DFT results

the gas-phase dissociative electron attachment e⁻ + V(vinyl)Cl3 → V(vinyl)Cl2 + Cl⁻ by CCSD(T)//ωB97X-D3(BJ) (remark: not checked against measurements; some of this molecule's thresholds have a large triples correction) → thermodynamic energy threshold E_thr at 0 K -0.15 eV
gas-phase dissociative attachment (e + TiF(OH)2 → OH⁻ + TiF(OH)) by PBE0-D3(BJ)//ωB97X-D3(BJ) (remark: not checked against measurements) → thermodynamic energy threshold E_thr at 0 K 3.44 eV
the gas-phase dissociative electron attachment e⁻ + Al(EtCp) → Al + EtCp⁻ by ωB97M-V//ωB97X-D3(BJ) (remark: not checked against measurements) → thermodynamic energy threshold E_thr at 0 K 2.35 eV
ion-pair production in the gas phase (e + RuF2(OH) → RuF(OH)⁺ + F⁻ + e) by r2SCAN-D4//ωB97X-D3(BJ) (remark: not checked against measurements; a ground state's spin is unsure) → thermodynamic energy threshold E_thr at 0 K 9.80 eV